DFT results

- KTaO3 in Pm-3m, -3% biaxial strain in the (001) plane, other dimensions held: GGA-PBEsol energy relative to the unstrained cell 42.04 meV/atom, mean in-plane stress, positive in tension -19.25 GPa
- Al2PAs in R3m, rhombohedral, -1.2% biaxial strain in the (11-20) plane: GGA-PBEsol volume 21 Å³/atom
- rhombohedral antimony, +1.2% biaxial strain in the (0001) plane: PET-OMat-S (machine-learned potential) lowest optical phonon at the zone centre (negative if imaginary) 111.4 cm⁻¹
- CsBaI3 in Pnma: GGA-PBEsol hole mass (harmonic mean over directions) 1.013 m_e
- CuInAl in Fmmm: GGA-PBEsol volume 17 Å³/atom
- Cs2CdZnO3 in Pc, monoclinic, +1% biaxial strain in the (100) plane: SevenNet-l3i5+D3(BJ) (machine-learned potential) volume 19 Å³/atom
- B3Sb2As in Imm2, -1.5% biaxial strain in the (001) plane: PBEsol+D3(BJ) calculated band gap 0.5 eV
- SnSi4C5 in P3m1, trigonal: PBE+D3 electron effective mass 0.33 m_e
- niobium phosphide in I4_1md, tetragonal, +2% biaxial strain in the (001) plane: GGA-PBE lattice constant a 3.409 Å, lattice constant c 11.22 Å, density 6.310 g/cm³, mean distance to the nearest neighbour 2.550 Å, shortest distance from P to its first shell of neighbours 2.550 Å, longest distance from P to its first shell of neighbours 2.576 Å [measured: unstrained NbP (NbP type, room-temperature phase, I41md): a = 3.325, c = 11.38 Å; unstrained NbP (tetragonal, I41md): density = 6.5 g/cm³ (298 K)]
- Sr3HfTiO7 in I4mm, -2% biaxial strain in the (110) plane: GGA-PBEsol volume 13 Å³/atom
- Sn3GeS8, two-dimensional (2D) nanosheet, +2% uniaxial strain along a shortest lattice vector: PET-OMat-S (machine-learned potential) energy relative to the unstrained cell 2.882 meV/atom, uniaxial stress, positive in tension 1.181 N/m
- Ti3Cu2Al2 in I4mm, tetragonal, -3% biaxial strain in the (001) plane: r2SCAN meta-GGA strain normal to the (001) plane 3.614 %
- lithium niobate in C2/m, monoclinic: GGA-PBE (remark: doubtful: it includes the strain energy of another functional's geometry) energy relative to the R-3c structure 6.55 meV/atom
- Se in P3121, at 1.5 GPa: PBE+D3(BJ) (remark: without LO-TO splitting) highest zone-center phonon 201 cm-1 [measured: Se (trigonal, P3121) at ambient pressure: highest zone-centre phonon = 237 cm⁻¹ (A1 Raman)]
- FePtNi6 in P4/mmm: DFT-LDA magnetic moment 0.8 μB/atom
- AlGaP2 in P-4m2: PET-OMAD-S+D3(BJ) (machine-learned potential) volume 20 Å³/atom